Simulation summary

* aqueous equilibrium [Ce(NH3)(H2O)8]⁴⁺ ⇌ [Ce(NH3)(OH)(H2O)7]³⁺ + H⁺: PBE0-D3(BJ)/SMD//B3LYP-D4 with no outer waters and a literature proton hydration energy (remark: the same calculation in ωB97M-V/SMD missed its lab check; the method's mean absolute error on like measurements is 4.1 log units) pKa at 25 °C -7.1
* the aqueous equilibrium [CeF(H2O)7]²⁺ ⇌ [CeF(OH)(H2O)5]⁺ + H2O + H⁺: ωB97M-V/C-PCM//B3LYP-D4 with no outer waters and a literature proton hydration energy (remark: the same calculation in ωB97M-V/SMD missed its lab check) pKa at 25 °C 8.9